{"compound": "clean (0001) surface of ruthenium", "system": "C atom (bonded to H and 2 C, and to Ru of the surface) of intact adsorbed acetylacetone (enol), adsorbed at a surface density of 0.99 × 10¹⁴ per cm²", "method": "PBEsol ΔSCF on r2SCAN+rVV10 geometries", "remark": "not checked against measurements", "core-level C 1s binding-energy shift (relative to C bonded to H and 2 C in gaseous Hacac, after adding the adsorbate-free surface's work function) [eV]": -0.56}
{"compound": "Si(100)-(2×1) with every dimer capped by one OH and one H, the OH groups aligned on one side of the row", "system": "C atom (in C12H33HfN4; bonded to 3 H and C; C-C 1.53 Å; one of 3 alike) of reacted Hf(NEtMe)4 (turned into C12H33HfN4 (with H from the slab, on O)), adsorbed at a surface density of 0.42 × 10¹⁴ per cm²", "method": "PBEsol ΔSCF on r2SCAN+rVV10 geometries", "remark": "not checked against measurements; other products may be lower", "core-level C 1s binding-energy shift (relative to C bonded to 3 H and C in gaseous Hf(NEtMe)4) [eV]": -0.46}
{"compound": "α-cristobalite SiO2(101) with 4.9 single silanols per nm²", "system": "C atom (in C8H18MoN2; bonded to N and 3 C; one of 2 alike) of the adsorbed product of the step O-Mo(NtBu)2(NMe2)* + H → O-Mo(NtBu)2* + HNMe2 (earlier: Mo(NtBu)2(NMe2)2 binds at O-H and loses NMe2 as HNMe2), coverage 0.61 per nm²", "method": "r2SCAN ΔSCF on r2SCAN+rVV10 geometries", "remark": "not checked against measurements; the product may have lower forms", "core-level C 1s binding-energy shift (relative to C bonded to N and 3 C in gaseous Mo(NtBu)2(NMe2)2) [eV]": 0.14, "initial-state part of the C 1s shift (relative to C bonded to N and 3 C in gaseous Mo(NtBu)2(NMe2)2) [eV]": 0.57, "final-state (screening) part of the C 1s shift (relative to C bonded to N and 3 C in gaseous Mo(NtBu)2(NMe2)2) [eV]": -0.43}
{"compound": "hydroxylated α-Al2O3(0001), with 15.3 bridging OH per nm²", "system": "C atom (bonded to 3 H and Ga) of intact adsorbed GaMe, coverage 0.73 per nm²", "method": "HSE06 ΔSCF on r2SCAN+rVV10 geometries", "remark": "not checked against measurements", "core-level C 1s binding-energy shift (relative to C bonded to 3 H and Ga in gaseous GaMe) [eV]": -1.54}
{"compound": "β-Si3N4(0001) surface with 6.0 NH2 and 6.0 NH groups per nm²", "system": "C atom (in C2H11AlHfN3; bonded to 3 H and Al; C-Al 2.00 Å) of the adsorbed product of the step Hf-N-H* + AlMe3 → Hf-N-AlMe2* + CH4 (earlier: HfCl4 binds at N-H and loses Cl as HCl, then NH3 replaces the grafted group's Cl with NH2, releasing HCl (three times)), adsorbed at a surface density of 0.67 × 10¹⁴ per cm²", "method": "HSE06 ΔSCF on r2SCAN+rVV10 geometries", "remark": "not checked against measurements; the product may have lower forms", "core-level C 1s binding-energy shift (relative to C bonded to 3 H and Al in gaseous AlMe3) [eV]": -2.40}
{"compound": "Mo(110), with half a layer of O in threefold hollows (2×1)", "system": "C atom (bonded to 3 H and C) of intact adsorbed EtOH, coverage 0.89 per nm²", "method": "r2SCAN ΔSCF on r2SCAN+rVV10 geometries", "remark": "not checked against measurements; the hole is probably overscreened in this small cell", "core-level C 1s binding-energy shift (relative to C bonded to 3 H and C in gaseous EtOH, after adding the adsorbate-free surface's work function) [eV]": 0.16, "final-state (screening) part of the C 1s shift (relative to C bonded to 3 H and C in gaseous EtOH, after adding the adsorbate-free surface's work function) [eV]": -1.51}
{"compound": "clean (110) surface of RuAl", "system": "C atom (in C8H10O2Ru; bonded to O and Ru, and to 2 Ru and Al of the surface; one of 2 alike) of reacted tricarbonyl(2,3-dimethylbutadiene)ruthenium (split into C8H10O2Ru (on Al and Ru) and CO (on Ru)), adsorbed at a surface density of 1.00 × 10¹⁴ per cm²", "method": "r2SCAN ΔSCF on r2SCAN+rVV10 geometries", "remark": "not checked against measurements; other products may be lower", "core-level C 1s binding-energy shift (relative to C bonded to O and Ru in gaseous Ru(dmbd)(CO)3, after adding the adsorbate-free surface's work function) [eV]": -3.08, "initial-state part of the C 1s shift (relative to C bonded to O and Ru in gaseous Ru(dmbd)(CO)3, after adding the adsorbate-free surface's work function) [eV]": 0.05, "final-state (screening) part of the C 1s shift (relative to C bonded to O and Ru in gaseous Ru(dmbd)(CO)3, after adding the adsorbate-free surface's work function) [eV]": -3.13}
{"compound": "clean (111) surface of aluminum", "system": "C atom (in C8H10O2Ru; bonded to 3 H and C; one of 2 alike) of the adsorbed product of the step Ru(dmbd)(CO)3 → Ru(dmbd)(CO)2* + CO* (dmbd = 2,3-dimethylbutadiene), adsorbed at a surface density of 0.91 × 10¹⁴ per cm²", "method": "r2SCAN ΔSCF on r2SCAN+rVV10 geometries", "remark": "not checked against measurements; the product may have lower forms", "core-level C 1s binding-energy shift (relative to C bonded to 3 H and C in gaseous Ru(dmbd)(CO)3, after adding the adsorbate-free surface's work function) [eV]": -1.69, "initial-state part of the C 1s shift (relative to C bonded to 3 H and C in gaseous Ru(dmbd)(CO)3, after adding the adsorbate-free surface's work function) [eV]": 0.33, "final-state (screening) part of the C 1s shift (relative to C bonded to 3 H and C in gaseous Ru(dmbd)(CO)3, after adding the adsorbate-free surface's work function) [eV]": -2.02}
{"compound": "bare a-InGaZnO4 surface", "system": "C atom (bonded to 3 F and C; C-F 1.33 to 1.39 Å, C-C 1.51 Å) of intact adsorbed hexafluoroacetylacetone (enol), adsorbed at a surface density of 0.86 × 10¹⁴ per cm²", "method": "r2SCAN ΔSCF on r2SCAN+rVV10 geometries", "remark": "not checked against measurements; one small patch, and a learned potential made the glass; at best metastable, as a reacted form is lower; a bond of the surface opens", "core-level C 1s binding-energy shift (relative to C bonded to 3 F and C in gaseous Hhfac, 1.32, 1.34, 1.35 and 1.54 Å from its heavy neighbours) [eV]": -0.57, "initial-state part of the C 1s shift (relative to C bonded to 3 F and C in gaseous Hhfac, 1.32, 1.34, 1.35 and 1.54 Å from its heavy neighbours) [eV]": 0.49, "final-state (screening) part of the C 1s shift (relative to C bonded to 3 F and C in gaseous Hhfac, 1.32, 1.34, 1.35 and 1.54 Å from its heavy neighbours) [eV]": -1.06}
{"compound": "F-terminated amorphous HfO2 (6.7 F nm⁻²)", "system": "C atom (in C2H3O2; bonded to 3 H and C) of reacted acetic acid (split into C2H3O2 (on Hf) and H (on O)), adsorbed at a surface density of 0.84 × 10¹⁴ per cm²", "method": "r2SCAN ΔSCF on r2SCAN+rVV10 geometries", "remark": "not checked against measurements; one small patch, and a learned potential made the glass; the surface is metastable, as it has a lower form; other products may be lower", "core-level C 1s binding-energy shift (relative to C bonded to 3 H and C in gaseous AcOH) [eV]": -0.47, "initial-state part of the C 1s shift (relative to C bonded to 3 H and C in gaseous AcOH) [eV]": 0.59, "final-state (screening) part of the C 1s shift (relative to C bonded to 3 H and C in gaseous AcOH) [eV]": -1.06}
{"compound": "nitrided SiO2/4H-SiC (polar faces)", "system": "C atom (bonded to 4 Si at 1.87 to 1.91 Å; 4.9 Å from the defect's centre; 3.8 Å into the 4H-SiC from the interface at the Si face (0001) of 4H-SiC) at interstitial H (charge -1; 7.1 Å into the 4H-SiC from the interface at the C face (000-1) of 4H-SiC) in a stack", "method": "PBEsol ΔSCF on HSE06 geometries", "remark": "atoms' shifts narrowly missed their lab check; one small model of the interface", "core-level C 1s binding-energy shift (relative to the same atom without the defect) [eV]": -0.28, "initial-state part of the C 1s shift (relative to the same atom without the defect) [eV]": -0.29, "final-state (screening) part of the C 1s shift (relative to the same atom without the defect) [eV]": 0.01}
{"compound": "Ir(111)-(2×2)-O (θ = 1/4, fcc sites)", "system": "C atom (bonded to H, 2 C and Pt; one of 3 alike) of intact adsorbed Pt(MeCp)Me3, adsorbed at a surface density of 0.98 × 10¹⁴ per cm²", "method": "r2SCAN ΔSCF on r2SCAN+rVV10 geometries", "remark": "not checked against measurements", "core-level C 1s binding-energy shift (relative to C bonded to H, 2 C and Pt in gaseous Pt(MeCp)Me3, 1.42, 1.43 and 2.33 Å from its heavy neighbours, after adding the adsorbate-free surface's work function) [eV]": 0.16, "initial-state part of the C 1s shift (relative to C bonded to H, 2 C and Pt in gaseous Pt(MeCp)Me3, 1.42, 1.43 and 2.33 Å from its heavy neighbours, after adding the adsorbate-free surface's work function) [eV]": 1.93, "final-state (screening) part of the C 1s shift (relative to C bonded to H, 2 C and Pt in gaseous Pt(MeCp)Me3, 1.42, 1.43 and 2.33 Å from its heavy neighbours, after adding the adsorbate-free surface's work function) [eV]": -1.77}
{"compound": "clean (100) surface of TiN", "system": "C atom (bonded to H and 2 C; one of 3 alike) of intact adsorbed Pt(MeCp)Me3, adsorbed at a surface density of 0.86 × 10¹⁴ per cm²", "method": "RPBE ΔSCF on r2SCAN+rVV10 geometries", "remark": "not checked against measurements; partly dissociated, with a bond stretched by over 18%", "core-level C 1s binding-energy shift (relative to C bonded to H, 2 C and Pt in gaseous Pt(MeCp)Me3, 1.43, 1.43 and 2.33 Å from its heavy neighbours, after adding the adsorbate-free surface's work function) [eV]": -2.86}
{"compound": "hydroxylated wurtzite ZnO(0001) with a bridging OH density of 5.6 × 10¹⁴ cm⁻²", "system": "C atom (in C2H5O; bonded to 3 H and C) of reacted EtOH (split into C2H5O (on Zn) and H (on O)), adsorbed at a surface density of 0.92 × 10¹⁴ per cm²", "method": "r2SCAN ΔSCF on r2SCAN+rVV10 geometries", "remark": "not checked against measurements; the slab has an unscreened polarization field; other products may be lower", "core-level C 1s binding-energy shift (relative to C bonded to 3 H and C in gaseous EtOH) [eV]": -2.48, "initial-state part of the C 1s shift (relative to C bonded to 3 H and C in gaseous EtOH) [eV]": -0.94, "final-state (screening) part of the C 1s shift (relative to C bonded to 3 H and C in gaseous EtOH) [eV]": -1.54}